## Ir₃Pb₂Al (space group P4/mmm)
r2SCAN+SOC results
enthalpy of formation: 0.1 eV per atom

## Zn₃S₂Te (space group P6₃mc)
LAK results
remark: doubtful: it includes the strain energy of another functional's geometry
enthalpy of formation: -0.9 eV per atom

## Ca₂Cd₂SiGe (space group Imma)
DFT (r2SCAN) results
enthalpy of formation: -0.4 eV per atom

## Rb₃AuBr₂ (space group Immm)
PET-OMAD-S (machine-learned potential) results
enthalpy of formation: -1.2 eV per atom

## MgCd₃As₈ (space group C222)
DFT (r2SCAN) results
enthalpy of formation: -0.2 eV per atom

## AlY₂Sc (space group P4/mmm)
PET-MAD-S 1.6 (machine-learned potential) results
remark: doubtful: it relaxed to a cell whose proportions differ from the given one's by over 8%
enthalpy of formation: -0.2 eV per atom

## YHf₂N₃ (space group P-3m1)
hybrid DFT (HSE06) results
remark: doubtful: it includes the strain energy of another functional's geometry
enthalpy of formation: -1.8 eV per atom

## Ba₆SSe₃Te₂ (space group C2/m)
hybrid DFT (HSE06) results
remark: doubtful: it includes the strain energy of another functional's geometry
enthalpy of formation: -2.2 eV per atom

## Ga5N4Sb (space group I-4m2)
hybrid DFT (HSE06) results
enthalpy of formation: -0.2 eV per atom

## WTlOBr₄ (space group C2/m)
DFT (LDA) results
enthalpy of formation: -1.5 eV per atom

## PdCu₇ (space group Fm-3m)
DFT (PBEsol) results
enthalpy of formation: 0.0 eV per atom

## RuPtZnAl (space group F-43m)
DFT (LDA) results
enthalpy of formation: -0.6 eV per atom